Calculated properties

crystal  symmetry  system  functional  result
trigonal Ba3Cu2Cd2As4  P-3m1, no. 164  -  PBEsol  lowest zone-center optical phonon frequency (negative if imaginary) 35.51 cm-1
orthorhombic CaCdCu4O6  Pmm2, no. 25  -  PBEsol  lowest zone-center optical phonon frequency (negative if imaginary) 76.71 cm-1
orthorhombic AlS  Pnnm, no. 58  -  PBEsol  lowest zone-center optical phonon frequency (negative if imaginary) 71.41 cm-1; mean high-frequency relative permittivity 6.083; n∞ (orientational average) 2.466
monoclinic KAgZn3O4  Cm, no. 8  ε_biax = +2.4% in the (010) plane, all other strains zero  PBEsol  lowest zone-center optical phonon frequency (negative if imaginary) -73.00 cm-1
Ni4Ga3Ge  P4/mmm  -  r2SCAN  lowest zone-center optical phonon frequency (negative if imaginary) 61.85 cm-1
hexagonal ordered Na0.5Li0.5O  P-6m2, no. 187  -  SevenNet-l3i5 (machine-learned potential)  lowest zone-center optical phonon frequency (negative if imaginary) 96.10 cm-1
TiNbZn2  P4/mmm  -2% uniaxial strain along [100]  PBEsol  lowest zone-center optical phonon frequency (negative if imaginary) 153.2 cm-1
IBrCl2  P-1  at 8 GPa  r²SCAN+D3(BJ)  lowest zone-center optical phonon frequency (negative if imaginary) 60.67 cm-1